Simulation summary

When an H atom (neighbours In at 1.78 Å (which has 4 O), Zn at 1.81 Å (3 O); nearest O at 2.40 and 2.72 Å) at an O vacancy holding one H (charge +1; as H on metal; the missing O was bonded to 1 In, 1 Ga and 1 Zn; nearest metals Zn at 1.8 Å, Ga at 2.2 Å, In at 2.2 Å, Ga at 3.2 Å and Zn at 3.7 Å) in low-density a-InGaZnO<sub>4</sub> (ρ = 4.75 g/cm³) is calculated with r2SCAN (remark: such values missed their lab check, which had only other elements; a learned potential made the glass), the quadrupole coupling C_Q of ²H is 0.047 MHz and the field-gradient asymmetry η is 0.66.